{"compound": "rhombohedral CrSe3Si", "space_group": "R-3", "system": "temperature: 300", "method": "HSE06+D3", "relative contribution of four-phonon processes to the scattering of heat-carrying modes at 300 K, from the Boltzmann transport equation with HSE06 [%]": 4.0, "Λ50 at 300 K (phonon BTE, HSE06) [nm]": 102.4}
{"compound": "orthorhombic SScTe", "space_group": "Cmcm", "system": "temperature: 300", "method": "HSE", "relative contribution of four-phonon processes to the scattering of heat-carrying modes at 300 K, from the Boltzmann transport equation with HSE06 [%]": 9.0, "Λ50 at 300 K (phonon BTE, HSE06) [nm]": 27.0}
{"compound": "monoclinic lutetium molybdenum oxide LuMoO4", "space_group": "C2/c", "system": "temperature: 300", "method": "HSE", "relative contribution of four-phonon processes to the scattering of heat-carrying modes at 300 K, from the Boltzmann transport equation with HSE06 [%]": 5.0, "Λ50 at 300 K (phonon BTE, HSE06) [nm]": 32.2}
{"compound": "rhombohedral O12P3Ti2V", "space_group": "R3c", "system": "temperature: 300", "method": "HSE", "relative contribution of four-phonon processes to the scattering of heat-carrying modes at 300 K, from the Boltzmann transport equation with HSE06 [%]": 10.5, "Λ50 at 300 K (phonon BTE, HSE06) [nm]": 60.4}
{"compound": "rhombohedral aluminum iridium oxide Al6IrO12", "space_group": "R-3", "system": "temperature: 300", "method": "HSE", "relative contribution of four-phonon processes to the scattering of heat-carrying modes at 300 K, from the Boltzmann transport equation with HSE06 [%]": 2.9, "Λ50 at 300 K (phonon BTE, HSE06) [nm]": 43.5}
{"compound": "monoclinic magnesium cobalt tantalum oxide Mg2CoTa2O8", "space_group": "C2/c", "system": "temperature: 300", "method": "HSE", "relative contribution of four-phonon processes to the scattering of heat-carrying modes at 300 K, from the Boltzmann transport equation with HSE06 [%]": 4.7, "Λ50 at 300 K (phonon BTE, HSE06) [nm]": 30.2}
{"compound": "Ba3SnN", "space_group": "P21/c", "system": "temperature: 300", "method": "HSE", "relative contribution of four-phonon processes to the scattering of heat-carrying modes at 300 K, from the Boltzmann transport equation with HSE06 [%]": 7.9, "Λ50 at 300 K (phonon BTE, HSE06) [nm]": 8.9}
{"compound": "rhombohedral gadolinium indium oxide Gd3InO6", "space_group": "R-3", "system": "temperature: 300", "method": "HSE", "relative contribution of four-phonon processes to the scattering of heat-carrying modes at 300 K, from the Boltzmann transport equation with HSE06 [%]": 2.9, "Λ50 at 300 K (phonon BTE, HSE06) [nm]": 109.2}
{"compound": "monoclinic calcium aluminum oxide CaAl2O4", "space_group": "P2_1/c", "system": "temperature: 300", "method": "HSE", "relative contribution of four-phonon processes to the scattering of heat-carrying modes at 300 K, from the Boltzmann transport equation with HSE06 [%]": 15.6, "Λ50 at 300 K (phonon BTE, HSE06) [nm]": 3.1}
{"compound": "TaVO4", "space_group": "I41md", "system": "temperature: 300", "method": "HSE", "relative contribution of four-phonon processes to the scattering of heat-carrying modes at 300 K, from the Boltzmann transport equation with HSE06 [%]": 5.9, "Λ50 at 300 K (phonon BTE, HSE06) [nm]": 73.4}
{"compound": "tetragonal copper chromium oxide CuCr2O4", "space_group": "I4_1/amd", "system": "temperature: 300", "method": "HSE", "relative contribution of four-phonon processes to the scattering of heat-carrying modes at 300 K, from the Boltzmann transport equation with HSE06 [%]": 7.0, "Λ50 at 300 K (phonon BTE, HSE06) [nm]": 17.6}
{"compound": "Ca4MnO5", "space_group": "C2/m", "system": "temperature: 300", "method": "HSE", "relative contribution of four-phonon processes to the scattering of heat-carrying modes at 300 K, from the Boltzmann transport equation with HSE06 [%]": 19.1, "Λ50 at 300 K (phonon BTE, HSE06) [nm]": 14.5}
{"compound": "spinel GeNi2O4", "system": "temperature: 300", "method": "HSE", "relative contribution of four-phonon processes to the scattering of heat-carrying modes at 300 K, from the Boltzmann transport equation with HSE06 [%]": 3.4, "Λ50 at 300 K (phonon BTE, HSE06) [nm]": 188.6}
{"compound": "monoclinic strontium iron uranium oxide Sr2FeUO6", "space_group": "P2_1/c", "system": "temperature: 300", "method": "HSE", "relative contribution of four-phonon processes to the scattering of heat-carrying modes at 300 K, from the Boltzmann transport equation with HSE06 [%]": 7.2, "Λ50 at 300 K (phonon BTE, HSE06) [nm]": 19.5}
{"compound": "orthorhombic strontium aluminum oxide SrAl4O7", "space_group": "Pnma", "system": "temperature: 300", "method": "HSE", "relative contribution of four-phonon processes to the scattering of heat-carrying modes at 300 K, from the Boltzmann transport equation with HSE06 [%]": 7.7, "Λ50 at 300 K (phonon BTE, HSE06) [nm]": 8.0}
{"compound": "monoclinic CaFe3O12Si4", "space_group": "P2_1", "system": "temperature: 300", "method": "HSE", "relative contribution of four-phonon processes to the scattering of heat-carrying modes at 300 K, from the Boltzmann transport equation with HSE06 [%]": 6.8, "Λ50 at 300 K (phonon BTE, HSE06) [nm]": 18.3}